Computed values

Within r2SCAN+rVV10, a pseudomorphic Ag overlayer on clean ZrN(100) is found to have a biaxial misfit strain (positive if stretched) (against its own fcc (100)) of 12.3 % and a biaxial misfit strain (positive if stretched) (against bcc (100) at the same volume per atom) of 0.0 %. a coherent epitaxial Pd film on Fe(100) was studied in r2SCAN+rVV10, where its biaxial misfit strain (positive if stretched) (against its own fcc (100)) equals 3.8 %. a pseudomorphic Cu overlayer on clean TaC(100) was studied in r2SCAN+rVV10, where its biaxial misfit strain (positive if stretched) (against its own fcc (100)) equals 25.1 % and its biaxial misfit strain (positive if stretched) (against bcc (100) at the same volume per atom) equals 11.4 %. a coherent epitaxial Mg film on W(100) was studied in r2SCAN+rVV10, where its biaxial misfit strain (positive if stretched) (against fcc (100) at the same volume per atom) equals -0.2 %. a coherent epitaxial Pt film on Rh(111) was studied in r2SCAN+rVV10, where its biaxial misfit strain (positive if stretched) (against its own fcc (111)) equals -3.5 %. Within r2SCAN+rVV10, a coherent epitaxial Cu film on Ag(100) is found to have a biaxial misfit strain (positive if stretched) (against its own fcc (100)) of 14.5 % and a biaxial misfit strain (positive if stretched) (against bcc (100) at the same volume per atom) of 2.0 %. a coherent epitaxial Re film on Au(110) was studied in r2SCAN+rVV10, where its biaxial misfit strain (positive if stretched) (against fcc (110) at the same volume per atom) equals 5.7 %. pseudomorphic Os on bare c-TaN(100) was studied in r2SCAN+rVV10, where its biaxial misfit strain (positive if stretched) (against bcc (100) at the same volume per atom) equals 2.4 %.